Calculated properties

Formula  Symmetry  System  Functional  Remark  Result
Ga2Ru2La2C  C2/m  (100) surface plane, film thickness 12.9 Å  HSE06 hybrid DFT  -  WF 3.55 eV
ordered In0.6Al0.4P0.2Sb0.8  R3m  Ge on the Sb site (Ge_Sb) (site 2 of 4), 1/16 substitution  r2SCAN meta-GGA  -  unit-cell edge length a 4.409 angstrom; unit-cell edge length c 54.35 angstrom; mean distance between the dopant and its 4 nearest neighbours 2.605 angstrom; volume change per atom -1.163 %
Al2GaCa2  C2/m  Li on the Ga site (Li_Ga), 1/6 substitution  DFT (PBEsol)  -  density of states within about 0.4 eV of the Fermi energy 0.535 states/eV per atom
δ-AuSn  P63/mmc  -  v2-sregTM  -  density of states within about 0.4 eV of the Fermi energy 0.330 states/eV per atom
Al4PAsSb2  P3m1  (11-20) surface, 6.2 Å film  DFT (PBEsol)  -  electron affinity (EA) 4.57 eV
MoWSnS6  -  neutral Sn antisite on the S site (Sn_S) (next to 2 Mo and 1 W) in a sheet, supercell size: 27 atoms  HSE06 hybrid DFT  doubtful  WF 5.27 eV
AlGa2In3N6  P2  neutral N vacancy defect (Vac_N) (next to 2 Ga and 2 In), supercell size: 24 atoms  HSE06 hybrid DFT  doubtful  calculated widest gap in the density of states around EF 1.750 eV; total spin magnetic moment of the cell 0.500 μ_B; maximum atom-resolved spin moment 0.034 μ_B
MoNb  Fd-3m  (111) surface plane, film thickness 11.1 Å  r2SCAN meta-GGA  doubtful  density of states within about 0.2 eV of the Fermi energy 0.784 states/eV per atom
Na2TeF6  P312  -  TASK  -  CBM effective mass 2.50 m₀
iridium tetrafluoride  Fdd2  (010) surface plane, film thickness 11.9 Å  HSE06 hybrid DFT  -  calculated Eg 0.81 eV
Pd4Nb  I4/m  (100) surface plane, film thickness 9.4 Å  r2SCAN meta-GGA  -  WF 4.35 eV
GaTi2  I4/mmm  W on the Ti site (W_Ti), 1/18 substitution  r2SCAN meta-GGA  -  unit-cell edge length a 3.222 angstrom; unit-cell edge length c 9.283 angstrom; mean distance between the dopant and its 14 nearest neighbours 2.928 angstrom; volume change per atom -0.663 %
MoNb4S10  R3m  neutral Nb vacancy defect (Vac_Nb) (site 4 of 4), supercell size: 45 atoms  vdW-DF3-opt1  -  density of states within about 0.4 eV of the Fermi energy 0.497 states/eV per atom
Mo3VN4  P-6m2  -  PBEsol+DMFT  -  maximum long-time d-shell magnetic moment in the paramagnetic phase 0.158 μ_B; maximum equal-time d-shell moment 1.704 μ_B; quasiparticle mass enhancement 1/Z 1.160
Mo5W2Nb5  C2/m  Ta on the Nb site (Ta_Nb) (next to 6 Mo, 6 Nb and 2 W), 1/15 substitution  HSE06 hybrid DFT  -  density of states within about 0.4 eV of the Fermi energy 0.495 states/eV per atom
MgCa2PAs  Cmc2_1  neutral As vacancy defect (Vac_As), 30-atom supercell, elemental reference states  DFT-LDA  doubtful: it includes the strain energy of another functional's geometry  E_form 4.23 eV
Ga2Cu2ScMg  P-3m1  neutral Mg antisite on the Cu site (Mg_Cu), supercell size: 36 atoms  N12  -  density of states within about 0.4 eV of the Fermi energy 0.424 states/eV per atom
Mg2SrO3  Immm  -  SevenNet-0+D3(BJ) (machine-learned potential)  -  atomic volume 12.2 Å^3/atom
Pd3ScMg2  P4/mmm  neutral Pd antisite on the Mg site (Pd_Mg), supercell size: 24 atoms  HSE06 hybrid DFT  -  density of states within about 0.4 eV of the Fermi energy 0.353 states/eV per atom
Zn2Ag2La  I4/mmm  (100) surface plane, film thickness 4.3 Å  r2SCAN meta-GGA  -  density of states within about 0.2 eV of the Fermi energy 0.844 states/eV per atom
SnPbSSe  Cm  neutral S antisite on the Sn site (S_Sn) (site 1 of 2), 36-atom supercell, elemental reference states  DFT (PBEsol)  doubtful  E_form 1.73 eV
YScIn2N4  I4/mmm  neutral N vacancy (next to 4 In, 1 Sc and 1 Y), 32-atom cell  r2SCAN meta-GGA  -  average outward breathing displacement of the defect's nearest neighbours 0.025 angstrom; maximum atomic displacement in the host lattice 0.130 angstrom
FeAlO4  I41md  -  WC  not the ground state  maximum atom-resolved spin moment 2.090 μ_B
SnZnRhIr  F-43m  (110) surface plane, film thickness 4.4 Å  r2SCAN+SOC  doubtful: it includes the strain energy of another functional's geometry  surface formation energy 1.44 J/m2
ordered Zn0.5Hg0.5In4Sb4Se  Cm  -  PET-OMat-S+D3(BJ) (machine-learned potential)  -  ΔHf -0.08 eV atom⁻¹
VTaNa2Se4  P-6m2  (11-20) surface plane, film thickness 3.5 Å  r2SCAN meta-GGA  -  WF 4.19 eV
Cu2Mg2Ca  C2/m  -  DFT (PBEsol)  -  atomic volume 20.8 Å^3/atom
Co2La2Ge2N  C2/m  -  PBEsol+DMFT  -  maximum long-time d-shell magnetic moment in the paramagnetic phase 0.328 μ_B; maximum equal-time d-shell moment 1.500 μ_B; quasiparticle mass enhancement 1/Z 1.386
Pt4NiAl5  Cmmm  -  r2SCAN meta-GGA  -  unit-cell edge length a 4.230 angstrom; unit-cell edge length b 21.16 angstrom; unit-cell edge length c 3.112 angstrom; crystallographic density Dx 11.61 g/cm³; average nearest-neighbor distance 2.582 angstrom; mean separation ⟨d⟩ between aluminum and its 14 closest neighbors 2.801 angstrom
Sc2SiS  R-3m  (11-20) surface, 3.7 Å film  r2SCAN meta-GGA  -  electron affinity (EA) 3.94 eV
Rb2PBr5  I4mm  (100) surface, 11.6 Å film  DFT (PBEsol)  -  ionization potential 5.73 eV
NiFeTe  P-3m1  -  DFT-LDA  -  density of states within about 0.2 eV of the Fermi energy 0.742 states/eV per atom; spin polarisation near the Fermi level -13.07 %; shear modulus (VRH average) 23.84 GPa; Young's modulus (Voigt–Reuss–Hill average) 63.71 GPa; elastic stiffness constant C11 174.2 GPa; elastic stiffness constant C12 114.8 GPa